InVO4 (space group P-1) was studied in r2SCAN+rVV10, where its modulus of elasticity in shear equals 34 GPa and its E-modulus equals 86 GPa. Within DFT (r2SCAN), LaNi2Ir3 (space group P6/mmm) is found to have a modulus of elasticity in shear of 91 GPa and an E-modulus of 238 GPa.